formula; case; theory; remark; result
amorphous SiO2 with 4.1 OH per nm²; "reaction [C2H3O2]* + Hf(NMe2)4 → NMe2* + [C2H3O2]Hf(NMe2)3 (Hf(NMe2)4 = tetrakis(dimethylamido)hafnium) at a full inhibitor layer of acetic acid (bound by AcOH + OH* → C2H3O2* + H2O; 3.4 per nm²), 1.45 nm² cell, gas at 10 Pa"; transition-state theory on rev-vdW-DF2//r2SCAN+rVV10; "not checked against measurements; from a constrained structure, not a true saddle; one patch of a glass that a learned potential made; the slab has a lower form; with estimated vibrations"; "log10 of the net rate per site in s⁻¹, ignoring competing reactions (150 °C) 0.7; log10 of the net rate per site in s⁻¹, ignoring competing reactions (250 °C) -0.5; log10 of the net rate per site in s⁻¹, ignoring competing reactions (350 °C) -1.2"
a-HfO2 slab with 6.7 surface OH per nm²; "reaction O-H* + HfCp(NMe2)3 → O-Hf(C5H5)(NMe2)2* + HNMe2 (HfCp(NMe2)3 = (cyclopentadienyl)tris(dimethylamido)hafnium) at a full inhibitor layer of ethanethiol (bound by EtSH + OH* → C2H5S* + H2O; 3.3 per nm²), less one molecule per cell,, 1.19 nm² slab cell, gas phase at 10 Pa"; transition-state theory on HSE06-D3(BJ)//r2SCAN+rVV10; "not checked against measurements; a lower path may exist; a spectator ligand has slipped on or left its metal; one patch of a glass that a learned potential made; with estimated vibrations"; "log10 of the net rate per site in s⁻¹, ignoring competing reactions (150 °C) -8.6; log10 of the net rate per site in s⁻¹, ignoring competing reactions (250 °C) -7.4; log10 of the net rate per site in s⁻¹, ignoring competing reactions (350 °C) -7.3"
bare Ru(0001); "reaction [C4H9S]* + Ru(EtCp)(dmpd) → dmpd* + [C4H9S]Ru(EtCp) (Ru(EtCp)(dmpd) = (2,4-dimethylpentadienyl)(ethylcyclopentadienyl)ruthenium) at a full inhibitor layer of butanethiol (bound by BuSH → C4H9S* + ½ H2; 5.7 per nm²), 1.57 nm² cell, gas at 10 Pa"; transition-state theory on optB88-vdW//r2SCAN+rVV10; "not checked against measurements; from a constrained structure, not a true saddle; the final products' energy is unknown; with estimated vibrations"; "log10 of the net rate per site in s⁻¹, ignoring competing reactions (150 °C) -78.9; log10 of the net rate per site in s⁻¹, ignoring competing reactions (250 °C) -64.0; log10 of the net rate per site in s⁻¹, ignoring competing reactions (350 °C) -53.9"
β-Si3N4(0001) with 6.0 OH and 6.0 NH per nm²; reaction O-H* + MoO2(acac)2 → O-MoO2(acac)* + Hacac (MoO2(acac)2 = bis(acetylacetonato)dioxomolybdenum), 1.50 nm² cell, gas at 10 Pa; transition-state theory on rev-vdW-DF2//r2SCAN+rVV10; "this method missed its lab check on sticking probabilities; the slab has a lower form"; "log10 of the net rate per site in s⁻¹, ignoring competing reactions (150 °C) 2.1; log10 of the net rate per site in s⁻¹, ignoring competing reactions (250 °C) 1.1; log10 of the net rate per site in s⁻¹, ignoring competing reactions (350 °C) 0.5; log10 of the net rate per site in s⁻¹, ignoring competing reactions (450 °C) 0.0"